DFT results

| crystal | system | theory | remark | log10 of the net turnover frequency in s⁻¹ at 150 °C, neglecting competing reactions | log10 of the net turnover frequency in s⁻¹ at 250 °C, neglecting competing reactions | log10 of the net turnover frequency in s⁻¹ at 350 °C, neglecting competing reactions |
|---|---|---|---|---|---|---|
| amorphous SiO₂ with 4.1 OH/nm² | reaction [C4H12NSi]* + Mo(cht)(CO)3 → [C4H12NSi]Mo(cht)(CO)2* + CO (Mo(cht)(CO)3 = tricarbonyl(cycloheptatriene)molybdenum) at a full inhibitor layer of bis(dimethylamino)dimethylsilane (bound by SiMe2(NMe2)2 + H* → SiC4H12N* + C2H7N; 2.1 per nm²), less one molecule per cell,, 1.45 nm² surface unit cell, gas-phase pressure of 10 Pa | transition-state theory on optB88-vdW//r2SCAN+rVV10 | not checked against measurements; a lower path may exist; from a constrained structure, not a true saddle; one patch of a glass that a learned potential made; the constraint may raise the top; the reference layer relaxed to a lower form; the slab has a lower form; with estimated vibrations | -14.3 | -11.9 | -10.2 |